DFT results

## CoAuCl3 (space group Cmc21)
PET-OMat-S+D3(BJ) (machine-learned potential) results
ΔE_f: -0.48 eV/atom

## Ru7Ir5 (space group P3m1)
DFT-PBEsol results
ΔE_f: -0.03 eV/atom

## Ga2AlN2As (space group P63mc)
hybrid DFT (HSE06) results
remark: doubtful: it includes the strain energy of another functional's geometry
ΔE_f: -0.23 eV/atom

## SnIn2Au6 (space group C2/m)
WC results
remark: doubtful: it relaxed to a cell whose proportions differ from the given one's by over 8%
ΔE_f: -0.11 eV/atom

## SC16 gallium monoarsenide
hybrid DFT (HSE06) results
ΔE_f: -0.30 eV/atom
experiment: GaAs (F-43m): formation enthalpy -71 kJ/mol (298 K)

## CuHfSi2 (space group P4/nmm)
SevenNet-l3i5 (machine-learned potential) results
ΔE_f: -0.48 eV/atom

## In2Ga4Te5Se (space group Cm)
r²SCAN+D3(BJ) results
ΔE_f: -0.45 eV/atom

## BiTlSeTe (space group P-6m2)
PET-OMat-S (machine-learned potential) results
ΔE_f: -0.36 eV/atom